formula; space group; functional; remark; result; experimental value
CdF7Ni2; C2/c, #15; r2SCAN+U; -; formation energy per atom -2.15 eV/atom; -
Ni8O9; Cm, #8; r2SCAN+U; the magnetic order is undecided; "max. atomic moment 1.65 μB; μ0M 0.44 T; Fermi-level spin polarization magnitude 100 %; energy of the lowest non-ferromagnetic order relative to the ferromagnetic state -8 meV per magnetic atom"; -
F3Tl; R-3c, #167; DFT (r2SCAN); -; "mass density 6.92 g/cm3; energy relative to competing phases 36 meV atom⁻¹; atomisation energy per atom 3.15 eV/atom"; F3Tl (Pnma): density 8.65 g/cm³ (298 K)
As2GdLi2Pt2; R-3m, #166; DFT (r2SCAN); -; formation energy per atom -1.00 eV/atom; -